Task: estimate the r²SCAN result for Pu2MnLi3Se6 in C2/m.
Answer: Fermi-level DOS including spin-orbit effects 0.53 per eV per atom

Q: What does r²SCAN give for Sn3AlZn4Ba2 in P-4m2?
A: The Fermi-level DOS including spin-orbit effects is 0.26 per eV per atom.